| Crystal | Space group | Case | Method | Result |
|---|---|---|---|---|
| Cs3Ga3SbAs2H3 | R3 | - | PBEsol | shear sound speed (polycrystalline) 2.013 km s⁻¹; elastic Debye temperature θD 227.5 K |
| FeCo3Pd2 | P2/m | on the lattice of FeCo3Ni2 | PBEsol | magnetization M 1.31 μB/atom |
| MoCu4Al3 | P4/mmm | on the lattice of MoRu4Al3 | mTASK | magnetization M 0.22 μB/atom |
| SnGeSeTe | P4mm | at 4.5 GPa | LDA | volume per atom 24.2 Å^3/atom |